DFT results

| Formula | Space group | System | Theory | Result |
|---|---|---|---|---|
| orthorhombic Ga₃BP₄ | Pmm2, No. 25 | - | PET-OMAD-S (machine-learned potential) | lowest zone-center optical phonon frequency (negative if imaginary) 88.85 cm^-1 |
| MgZn2S2Se | I-4m2 | - | PET-MAD-S 1.6 (machine-learned potential) | lowest zone-center optical phonon frequency (negative if imaginary) 77.14 cm^-1; lattice thermal conductivity at 300 K, averaged over x, y and z 14.67 W/(m·K); lattice contribution to the thermal conductivity normal to the c axis at 300 K 16.09 W/(m·K); Tr(κ_L)/3 at 300 K with zero isotopic mass variance 15.26 W/(m·K) |
| Sn3O4 | P21/c | +2.4% biaxial strain in the (100) plane | r2SCAN+rVV10 | lowest zone-center optical phonon frequency (negative if imaginary) 76.78 cm^-1 |
| B1 TiC | - | uniaxially strained by +1.5% along [001], zero transverse strain | HSE03 | lowest zone-center optical phonon frequency (negative if imaginary) 491.0 cm^-1 |
| rhombohedral Ni₃PtO₆ | R3, No. 146 | under biaxial strain of +2% in the (0001) plane | MACE-MPA-0 (machine-learned potential) | lowest zone-center optical phonon frequency (negative if imaginary) 152.1 cm^-1 |
| tetragonal CrRb₂Br₄ | I4/mmm, No. 139 | at the lattice parameters of Rb₂CrCl₄ | PBEsol | lowest zone-center optical phonon frequency (negative if imaginary) 52.75 cm^-1 |
| Be2GeSiP4 | I-4 | - | PBEsol | lowest zone-center optical phonon frequency (negative if imaginary) 153.1 cm^-1 |
| CsNa2RhCl6 | R-3 | at 2 GPa | r2SCAN | lowest zone-center optical phonon frequency (negative if imaginary) 49.53 cm^-1; orientationally averaged electronic relative permittivity ε_r,∞ 2.838; directionally averaged long-wavelength refractive index 1.685; optical birefringence (extraordinary minus ordinary) -0.065 |
| orthorhombic Cd₅S₂Se₂Te | Imm2, No. 44 | - | Stillinger-Weber (force field) | lowest zone-center optical phonon frequency (negative if imaginary) 52.58 cm^-1 |
| triclinic CdZn₅S₂Se₄ | P1, No. 1 | - | MACE-MPA-0 (machine-learned potential) | lowest zone-center optical phonon frequency (negative if imaginary) 52.30 cm^-1 |
| tetragonal W₂Ru₂CN | I4̄m2, No. 119 | - | PBEsol | lowest zone-center optical phonon frequency (negative if imaginary) -81.30 cm^-1 |
| hexagonal CaBaAs₂ | P6̄m2, No. 187 | uniaxially strained by +2% along [11̄00], zero transverse strain | r2SCAN | lowest zone-center optical phonon frequency (negative if imaginary) 93.15 cm^-1 |
| Mg3CdO4 | Cmmm | - | BEEF-vdW | lowest zone-center optical phonon frequency (negative if imaginary) 146.8 cm^-1 |
| orthorhombic PtScMg | Cmcm, No. 63 | -4.5% biaxial strain in (001), no Poisson relaxation | r2SCAN | lowest zone-center optical phonon frequency (negative if imaginary) 72.38 cm^-1 |
| cubic InCuNiRh | F4̄3m, No. 216 | - | PET-OMat-S (machine-learned potential) | lowest zone-center optical phonon frequency (negative if imaginary) 153.5 cm^-1 |
| MgCuAl | P-62m | - | PET-OMat-S (machine-learned potential) | lowest zone-center optical phonon frequency (negative if imaginary) 113.0 cm^-1 |